DFT results

polar orthorhombic (Pca21) ZrO2 with Ca on 3.12% of the cation sites and compensating vacancies on 1.56% of the O sites, (001) film at -1% biaxial strain, one quasi-random Zr31CaO63 cell, uniform polarization reversal with oxygen crossing the cation planes, through Pbcm by r²SCAN+rVV10 (remark: not checked against measurements) → switching barrier Eb 131.7 meV per formula unit, energy difference between the reversed and initial states at fixed dopant positions -0.1 meV per formula unit, Ps = ΔP/2 along the c axis 64.5 μC cm⁻²
Y,Ta-codoped polar orthorhombic HfO2 (Pca2₁) with 3.12% Y and 3.12% Ta on the cation sites, stress-free, one Hf30YTaO64 SQS, most favourable unconstrained ferroelectric reversal path identified in a cell of 32 f.u. by r2SCAN (remark: not checked against measurements) → switching barrier Eb 62.5 meV per formula unit
Ba-substituted polar orthorhombic HfO2 with Ba on 3.12% of cation sites and 1.56% of the O sites vacant to compensate it, (111) layer under equibiaxial strain of +1%, one Hf31BaO63 special quasi-random cell, domain-wall-free switching with interchange of spacer and polar sublayers by r²SCAN+rVV10 (remark: not checked against measurements) → switching barrier Eb 83.2 meV per formula unit, energy difference between the reversed and initial states at fixed dopant positions 24.9 meV per formula unit, Ps = ΔP/2 along the c axis 47.7 μC cm⁻², Ps along the film normal 27.4 μC cm⁻²
polar Pca2₁ phase of Hf0.5Zr0.5O2 with 6.25 cat.% Ce, (111) layer under equibiaxial strain of +1%, one Hf15Zr15Ce2O64 special quasi-random cell, domain-wall-free switching with interchange of spacer and polar sublayers by r2SCAN (remark: not checked against measurements; another path to the same state is lower) → switching barrier Eb 54.8 meV per formula unit
B-substituted wurtzite AlN (4.17% cation-site substitution), (0001)-oriented film at -1% biaxial strain, single Al46B2N48 special quasirandom structure, lowest unconstrained polarization-switching path found for 48 formula units by PBEsol (remark: not checked against measurements) → switching barrier Eb 89.3 meV per formula unit
wurtzite AlN with La on 8.33% of the cation sites, (0001) film at -1% biaxial strain, one quasi-random Al44La4N48 cell, lowest unconstrained path found for polarization reversal in 48 formula units by LDA (remark: not checked against measurements) → switching barrier Eb 60.0 meV per formula unit
Y-substituted wurtzite Al0.83Sc0.17N (16.7% cation-site substitution), 0 GPa, one Al32Sc8Y8N48 quasirandom supercell, spatially uniform +P to −P switching through P6_3/mmc by r2SCAN (remark: not checked against measurements) → switching barrier Eb 158.6 meV per formula unit, energy difference between the reversed and initial states at fixed dopant positions -11.1 meV per formula unit
orthorhombic Pca2₁ Hf0.5Zr0.5O2, (001)-oriented film at +3% biaxial strain, single Hf16Zr16O64 special quasirandom structure, lowest unconstrained polarization-switching path found for 32 formula units by LDA (remark: not checked against measurements; the path passes a structure below both polar states; its saddle is one of uniform reversal) → switching barrier Eb 13.2 meV per formula unit
orthorhombic Pca2_1 ZrO2 with Al and Ge on 6.25% and 3.12% of the cation sites and compensating V_O on 1.56% of the O sites, stress-free, one Zr29Al2GeO63 SQS, most favourable unconstrained ferroelectric reversal path identified in a cell of 32 f.u. by r2SCAN (remark: not checked against measurements; the polar phase is strongly distorted; may be too low) → switching barrier Eb 82.9 meV per formula unit
B-substituted wurtzite Al0.67Sc0.33N (8.33% cation-site substitution), 0 GPa, one Al28Sc16B4N48 quasirandom supercell, spatially uniform +P to −P switching through P6_3/mmc by HSE06 on r²SCAN+rVV10 geometries (remark: not checked against measurements) → switching barrier Eb 124.2 meV per formula unit
wurtzite AlN with La on 25% of the cation sites, with the dopants filling adjacent basal planes in turn, stress-free, Al36La12N48 cell, uniform polarization reversal through the layered hexagonal structure by r²SCAN+rVV10 (remark: not checked against measurements; the saddle didn't fully converge; the band's highest image may be no saddle) → switching barrier Eb 280.6 meV per formula unit
polar Pca2₁ phase of ZrO2 with 6.25 cat.% Ti, uniform cation-plane-crossing switching path through Pbcm (oxygen crosses), (111) film, ε_biax = -1%, one quasirandom Zr30Ti2O64 cell by HSE06 on r²SCAN+rVV10 geometries (remark: not checked against measurements) → switching barrier Eb 141.9 meV per formula unit
In,Ta-codoped polar orthorhombic Hf0.5Zr0.5O2 (Pca2₁) with 6.25% In and 6.25% Ta on the cation sites, fully relaxed, one Hf14Zr14In2Ta2O64 SQS, uniform switching through the tetragonal P4_2/nmc structure by r²SCAN+rVV10 (remark: not checked against measurements) → switching barrier Eb 59.9 meV per formula unit, energy difference between the reversed and initial states at fixed dopant positions -1.9 meV per formula unit, Ps = ΔP/2 along the c axis 53.5 μC cm⁻²
La,Nb-codoped polar orthorhombic ZrO2 (Pca2₁) with 3.12% La and 3.12% Nb on the cation sites, stress-free, one Zr30LaNbO64 SQS, homogeneous ferroelectric reversal, oxygen shifting across the cation planes via the Pbcm phase by HSE06 on r²SCAN+rVV10 geometries (remark: not checked against measurements) → switching barrier Eb 157.4 meV per formula unit
polar Pca2₁ phase of HfO2 with 25 cat.% Sn, stress-free, one Hf24Sn8O64 SQS, homogeneous ferroelectric reversal, oxygen shifting across the cation planes via the Pbcm phase by PBEsol (remark: not checked against measurements) → switching barrier Eb 167.6 meV per formula unit, energy difference between the reversed and initial states at fixed dopant positions 1.2 meV per formula unit, Ps = ΔP/2 along the c axis 75.7 μC cm⁻²
Y-substituted wurtzite AlN (16.7% cation-site substitution), (0001)-oriented film at 0% biaxial strain, single Al40Y8N48 special quasirandom structure, lowest unconstrained polarization-switching path found for 48 formula units by PBEsol (remark: not checked against measurements) → switching barrier Eb 61.3 meV per formula unit
polar orthorhombic (Pca21) Hf0.5Zr0.5O2 with La on 3.12% of the cation sites, Y on 3.12% of the cation sites and compensating vacancies on 1.56% of the O sites, stress-free, one quasi-random Hf15Zr15LaYO63 cell, uniform polarization reversal with the polar and spacer layers swapping roles by r2SCAN (remark: not checked against measurements; another path to the same state is lower) → switching barrier Eb 69.4 meV per formula unit
Sc-substituted polar orthorhombic Hf0.5Zr0.5O2 with Sc on 6.25% of cation sites and 1.56% of the O sites vacant to compensate it, uniform cation-plane-crossing switching path through Pbcm (oxygen crosses), (001) film, ε_biax = -3%, one quasirandom Hf15Zr15Sc2O63 cell by HSE06 on r²SCAN+rVV10 geometries (remark: not checked against measurements) → switching barrier Eb 126.2 meV per formula unit
polar Pca2₁ phase of HfO2 with 75 cat.% Zr, stress-free, one Zr24Hf8O64 SQS, most favourable unconstrained ferroelectric reversal path identified in a cell of 32 f.u. by LDA (remark: not checked against measurements; its saddle is one of uniform reversal) → switching barrier Eb 46.9 meV per formula unit
wurtzite Al0.75Sc0.25N with Hf on 12.5% of the cation sites and compensating vacancies on 4.17% of the cation sites, stress-free, one quasi-random Al28Sc12Hf6N48 cell, uniform polarization reversal through the layered hexagonal structure by r²SCAN+rVV10 (remark: not checked against measurements) → switching barrier Eb 69.8 meV per formula unit, energy difference between the reversed and initial states at fixed dopant positions 27.6 meV per formula unit, Ps = ΔP/2 along the c axis 89.7 μC cm⁻²
polar orthorhombic (Pca21) Hf0.25Zr0.75O2 with uncompensated vacancies on 1.56% of the O sites, stress-free, one quasi-random Zr24Hf8O63 cell, lowest unconstrained path found for polarization reversal in 32 formula units by PBEsol (remark: not checked against measurements; a path that begins at a vacancy wasn't tried) → switching barrier Eb 48.0 meV per formula unit
wurtzite AlN with La on 16.7% of the cation sites, with the dopants filling whole columns along c, stress-free, Al40La8N48 cell, lowest unconstrained path found for polarization reversal in 48 formula units by HSE06 on r²SCAN+rVV10 geometries (remark: not checked against measurements) → switching barrier Eb 80.0 meV per formula unit
(Mg, Hf)-codoped w-GaN with Mg on 16.7% and Hf on 16.7% of cation sites, stress-free, one Ga32Mg8Hf8N48 SQS, most favourable unconstrained ferroelectric reversal path identified in a cell of 48 f.u. by LDA (remark: not checked against measurements) → switching barrier Eb 87.9 meV per formula unit
wurtzite Al0.75Sc0.25N with Ga on 33.3% of the cation sites, stress-free, one quasi-random Al20Ga16Sc12N48 cell, lowest unconstrained path found for polarization reversal in 48 formula units by HSE06 on r²SCAN+rVV10 geometries (remark: not checked against measurements) → switching barrier Eb 80.2 meV per formula unit